Simulation summary

zinc-blende CdSe (space group No. 216), (110)-oriented surface, 10.8 Å film
functional: HSE06@PBE
calculated minimum direct band gap: 2.013 eV
experiment: bulk CdSe (zincblende, F-43m): band gap = 1.7 eV (300 K)

VW3 (space group Cmmm), (010) surface, 6.7 Å film
functional: LDA
remark: doubtful: it includes the strain energy of another functional's geometry
E_surf: 3.8 J/m2

Mn6Ni16P7 (space group Fm-3m)
functional: PBEsol
electronic DOS in a window of about ±0.4 eV centered on the Fermi energy: 0.514 states/eV per atom
spin polarization P close to the Fermi level: -13.35 %
largest local magnetic moment (spin contribution): 3.444 μ_B

SrHfCd4Sb4 (space group P2/m)
functional: PBEsol
volume: 26 Å^3/atom

LiNbO3-type O3SnZn (space group No. 161)
functional: HSE06
calculated width of the largest electronic gap close to EF: 3.146 eV
calculated HOMO-LUMO energy gap ΔEHL: 3.146 eV
experiment: band gap = 3.4 eV

Al3As6BGa2 (space group No. 157)
functional: SevenNet-0 (machine-learned potential)
formation enthalpy: -0.3 eV/atom

rhombohedral Bi2Se3, freestanding sheet, 2 layers
functional: r²SCAN+rVV10
CBM depth below vacuum: 5.1 eV

CuAuSn, (001) film, about 13 Å thick, with Sb for the outermost Sn
functional: WC
calculated band gap: 0.0 eV

FeB-type MnB (space group Pnma), (001) surface, 8.2 Å film
functional: PBE
total magnetic moment per atom: 0.8 μB/atom

N2ScTi (space group No. 59), neutral nitrogen vacancy defect (VN) (next to 4 Sc and 2 Ti), 32-atom cell, from the pure elements
functional: LDA
remark: doubtful: it includes the strain energy of another functional's geometry
formation energy: 4.1 eV

In3PSb2 (space group I-4m2), (100) surface, 9.1 Å film
functional: PBE
E_surf: 0.4 J/m2

FeB-type HfSi, neutral silicon vacancy defect (VSi), 32-atom cell, Hf-rich
functional: SevenNet-l3i5 (machine-learned potential)
formation energy: 0.3 eV

MnP-type GeRh, (100)-oriented surface, 8.6 Å film
functional: PBEsol
remark: doubtful: it includes the strain energy of another functional's geometry
E_surf: 2.3 J/m2

CN4Nb4W (space group No. 156), neutral nitrogen vacancy defect (VN) (site 3 of 4), 40-atom cell
functional: r²SCAN
average outward displacement of the defect's nearest neighbors: 0.003 angstrom
largest displacement magnitude among host-lattice atoms: 0.055 angstrom

AlMn2Ta (space group No. 225), (110)-oriented surface, 4.2 Å film
functional: PBEsol
electronic DOS in a window of about ±0.2 eV centered on the Fermi energy: 0.827 states/eV per atom
spin polarization P close to the Fermi level: -32.21 %
largest local magnetic moment (spin contribution): 1.900 μ_B

wurtzite AlP (space group No. 186), germanium substituting for phosphorus (GeP), 1 in 18
functional: PBE
cell length a: 3.892 angstrom
c-axis lattice parameter: 6.425 angstrom
average distance from the dopant site to its 4 nearest neighbors: 2.464 angstrom
volume change per atom: 0.917 %

WTiIr2O8 (space group Immm)
functional: PBE
electronic DOS in a window of about ±0.4 eV centered on the Fermi energy: 0.335 states/eV per atom

trigonal Te, (0001)-oriented surface, 8.0 Å film
functional: PBEsol
separation of the film's two opposite outermost atomic planes: 5.592 angstrom

ZrS2 (space group P21/c), (010) surface, 12.7 Å film
functional: PBE
remark: doubtful: it includes the strain energy of another functional's geometry
E_surf: 0.9 J/m2

MgO4Sn3 (space group No. 107), freestanding sheet, 1 layer
functional: PBE+D3(BJ)
directionally averaged hole effective mass (harmonic mean): 3.055 m₀

F2Sr, (111) thin film, about 10 Å thick, with H for the outermost F
functional: revPBE+D3(BJ)
CBM depth below vacuum: 0.8 eV

ordered Hf0.5Ti0.5Si (space group No. 26)
functional: PBEsol
electronic DOS in a window of about ±0.2 eV centered on the Fermi energy: 0.270 states/eV per atom

AuMn2Ni (space group No. 123), (110)-oriented surface, 8.3 Å film
functional: PBEsol
vacuum work function: 4.6 eV

C2SiTa (space group No. 156)
functional: r²SCAN
electronic DOS in a window of about ±0.4 eV centered on the Fermi energy: 0.221 states/eV per atom